Simulation summary

Compound; Space group; System; Theory; Surface formation energy [J/m²]
ordered In0.5Ga0.5(110) slab; Pm-3m; 12.5 Å thin film; PET-OMat-S (machine-learned potential); 0.30